DFT results

1. Pt$_{2}$Se$_{3}$Te [Pm, no. 6], isolated sheet, 3-layer slab: rVV10 density of states N(E) averaged over approximately E$_{F}$ ± 0.2 eV 0.274 states/eV per atom
2. BaPt4In6 [I-42m], (001) surface, 5.0 Å film: r2SCAN+SOC density of states N(E) averaged over approximately E$_{F}$ ± 0.2 eV 0.585 states/eV per atom
3. Ti4CoCu3 [I4mm]: r2SCAN+rVV10 density of states N(E) averaged over approximately E$_{F}$ ± 0.2 eV 0.780 states/eV per atom
4. AuAg$_{6}$Zn$_{2}$ [C2/m, no. 12], (110)-oriented surface, 11.4 Å thick: LDA density of states N(E) averaged over approximately E$_{F}$ ± 0.2 eV 0.230 states/eV per atom
5. Y$_{3}$Rh$_{2}$PdIn$_{3}$ [P$\bar{6}$2m, no. 189], (10$\bar{1}$0)-oriented surface, 12.9 Å thick: PBEsol density of states N(E) averaged over approximately E$_{F}$ ± 0.2 eV 0.709 states/eV per atom
6. CoNi2Al4 [C2/m], (100) surface, 13.1 Å film: vdW-DF3-opt2 density of states N(E) averaged over approximately E$_{F}$ ± 0.2 eV 0.368 states/eV per atom
7. Rh$_{5}$AgIn$_{4}$ [P4/mmm, no. 123], (101)-oriented surface, 6.2 Å thick: HSE06 density of states N(E) averaged over approximately E$_{F}$ ± 0.2 eV 0.371 states/eV per atom
8. YAuCuSi2 [I-4m2], (100) surface, 10.1 Å film: r2SCAN+SOC density of states N(E) averaged over approximately E$_{F}$ ± 0.2 eV 0.361 states/eV per atom
9. Fe$_{3}$GeTe$_{2}$ [P6$_{3}$/mmc, no. 194], isolated sheet, 1L: LDA density of states N(E) averaged over approximately E$_{F}$ ± 0.2 eV 0.841 states/eV per atom, spin polarisation near the Fermi level -11.02 %, largest single-site spin moment (m$_{max}$) 2.283 μ_B
10. Pt$_{7}$Ni$_{2}$ [P$\bar{3}$1m, no. 162], (11$\bar{2}$0)-oriented surface, 4.7 Å thick: HSE06 density of states N(E) averaged over approximately E$_{F}$ ± 0.2 eV 0.451 states/eV per atom, spin polarisation near the Fermi level 8.58 %, largest single-site spin moment (m$_{max}$) 1.462 μ_B
11. ScRhCu$_{2}$ [I4/mmm, no. 139]: r2SCAN density of states N(E) averaged over approximately E$_{F}$ ± 0.2 eV 0.296 states/eV per atom, mean Fermi speed 4.902 10⁵ m/s
12. Sc$_{6}$FeSe$_{2}$ [P$\bar{6}$2m, no. 189]: r2SCAN density of states N(E) averaged over approximately E$_{F}$ ± 0.2 eV 1.009 states/eV per atom